DFT results

crystal & space group & case & functional & excess relaxation volume of the pair over the two separated defects combined [Å^3] & greatest distance moved by a host atom [Å] & net Bader charge of nitrogen [e] & minimum N-Cu distance [Å] & net Bader charge of sulfur [e] & minimum S-Cu distance [Å] \\
\hline
Cu & Fm$\bar{3}$m, cubic & interstitial-substitutional N-S pair (S on the Cu site), 108-site supercell, 3.97 Å apart, sharing 1 host neighbour, N beside 6 Cu & DFT (r2SCAN) & -0.3 & 0.15 & -1.20 & 1.91 & -0.75 & 2.47 \\